CsHg4Lu in P6/mmm
functional: r²SCAN
mass per unit volume: 9.91 g cm⁻³
energy relative to competing phases: 52 meV per atom
E_coh per atom: 1.44 eV per atom
DOS(EF): 0.55 per eV per atom

Cl3GaSr in R3c
functional: r²SCAN+rVV10
mass per unit volume: 2.82 g cm⁻³
energy relative to competing phases: 157 meV per atom
E_coh per atom: 3.77 eV per atom

AuCu2In3Y3 in P-62m
functional: r²SCAN
mass per unit volume: 7.93 g cm⁻³
energy relative to competing phases: 35 meV per atom
E_coh per atom: 4.01 eV per atom
DOS(EF): 0.43 per eV per atom

BiO5PbV in C2/m
functional: r²SCAN
mass per unit volume: 7.46 g cm⁻³
energy relative to competing phases: 9 meV per atom
E_coh per atom: 4.93 eV per atom

HgO3Pb in R3c
functional: r²SCAN
mass per unit volume: 10.75 g cm⁻³
energy relative to competing phases: 33 meV per atom
E_coh per atom: 3.07 eV per atom
DOS(EF): 0.05 per eV per atom

Br2Hg in R-3m
functional: r²SCAN+D4
mass per unit volume: 6.17 g cm⁻³
energy relative to competing phases: 26 meV per atom
experiment: Br2Hg (rhombic, Cmc21): density = 6.05 g/cm³

CF2O3RbSb in P1
functional: r²SCAN
mass per unit volume: 3.47 g cm⁻³
energy relative to competing phases: 0 meV per atom
E_coh per atom: 4.65 eV per atom

BIrSr in Cmce
functional: r²SCAN
mass per unit volume: 8.16 g cm⁻³
energy relative to competing phases: 14 meV per atom
E_coh per atom: 5.63 eV per atom
DOS(EF): 0.27 per eV per atom

BiF3OPb in Pmm2
functional: r²SCAN+rVV10
mass per unit volume: 8.49 g cm⁻³
energy relative to competing phases: 111 meV per atom
E_coh per atom: 4.05 eV per atom

rock salt AlN
functional: r²SCAN
mass per unit volume: 4.14 g cm⁻³
E_coh per atom: 5.65 eV per atom
experiment: AlN (P63mc): cohesive energy = 5.76 eV per atom (heats of formation); AlN (cph, P63mc): density = 3.27 g/cm³ (from lattice parameter)

Ba6ZnSn3Nb2O18 in I4/mmm
functional: r²SCAN
mass per unit volume: 6.79 g cm⁻³
energy relative to competing phases: 13 meV per atom
E_coh per atom: 5.64 eV per atom

K6Li8Sb3 in P-3m1
functional: r²SCAN
mass per unit volume: 1.74 g cm⁻³
energy relative to competing phases: 26 meV per atom
E_coh per atom: 1.98 eV per atom

BiO4Ta in C2/c
functional: r²SCAN
mass per unit volume: 9.03 g cm⁻³
energy relative to competing phases: 9 meV per atom
E_coh per atom: 6.02 eV per atom
experiment: BiO4Ta (phase not stated): density = 9.149 g/cm³ (from XRD lattice parameters)

Ba3O2(O2) in I4/mmm
functional: r²SCAN
mass per unit volume: 5.73 g cm⁻³
energy relative to competing phases: 33 meV per atom
E_coh per atom: 4.94 eV per atom

Cs3H3S2 in P4/mmm
functional: r²SCAN+rVV10
mass per unit volume: 3.66 g cm⁻³
energy relative to competing phases: 71 meV per atom
E_coh per atom: 2.71 eV per atom

BiS2SbSe in P3m1
functional: r²SCAN+D4
mass per unit volume: 5.89 g cm⁻³